First-principles data

With r2SCANh, we obtain for Ba4Zn2PNAs2 in Pm, no. 6 a calculated band gap of 1.2 eV. With HSE06, we obtain for Li4Ge2S5O in Cm, no. 8 a mean electron mass of 0.41 m_e. Calculations on the (101) surface of VCu2 in I4/mmm (9.8 Å film) with HSE06 yield a density of states within about 0.2 eV of the Fermi level of 0.558 states/eV per atom. Calculations on a neutral P-on-In antisite (next to 4 As) in In2Al3PAs4 in P1 (30-atom cell) with HSE06 yield a calculated widest gap near the Fermi level of 0.698 eV and a calculated gap between filled and empty levels of 0.659 eV. With PBEsol, we obtain for the (11-20) face of RbLiRuF6 in P312, no. 149 (5.3 Å thin film) (remark: doubtful) an electron affinity of 5.9 eV. With PBEsol, we obtain for Ca6Zn5Sn in Immm, no. 71 a bulk modulus of 38 GPa. With HSE06, we obtain for As incorporated on the N sublattice (AsN) (site 6 of 7) in In4Ga3N7 in Cm, no. 8 (sublattice concentration 1/21) a substitution energy of 1.8 eV. With r²SCAN, we obtain for Ga4AlAs5 in Imm2, no. 44 a volume of 23 Å³/atom.